Within vdW-DF2, hexafluoroacetylacetone (enol) adsorbed on bare RuO2(110) (adsorbed as the whole molecule, 0.85 per square nanometre) (remark: at best metastable, as a reacted form is lower in r2SCAN+rVV10) is found to have a shortest bond from adsorbate O to surface Ru of 2.04 Å. MeSO3H adsorbed on bare Ru(0001) (adsorbed as the whole molecule, 0.99 per square nanometre) was studied in rev-vdW-DF2 (remark: at best metastable, as a reacted form is lower in r2SCAN+rVV10), where its shortest bond from adsorbate O to surface Ru equals 2.31 Å.